Computed values

gas-phase reaction SiH(NMe2)3 + HF → SiHF(NMe2)2 + HNMe2 by r2SCAN-D4//PBE0-D3(BJ) (remark: not checked against measurements) => enthalpy of reaction at 298 K -94.1 kJ mol⁻¹
gaseous W(OH)4, name: tetrahydroxotungsten by PBE0-D3(BJ)//ωB97X-D3(BJ) (remark: not checked against measurements) => IP_vert 7.16 eV, adiabatic ionisation potential (AIP) 6.46 eV, electron affinity (adiabatic) 0.64 eV, VDE (anion) 1.45 eV
Mo substituting for one Si atom at a depth of 0.6 Å in Co/Si-terminated CoSi(100) by r2SCAN+rVV10 on rescaled rev-vdW-DF2 geometries (remark: the same calculation in rev-vdW-DF2 missed its lab check on pure metals; the slab may have a lower magnetic state; the clean slab may be magnetic) => E_f(Mo_Si) with respect to solid Mo and Si 1.73 eV
RhF(CO)2 → Rh(CO)2 + F (gas phase) by PBE0-D3(BJ)//ωB97X-D3(BJ) (remark: not checked against measurements) => bond dissociation energy D_0 4.30 eV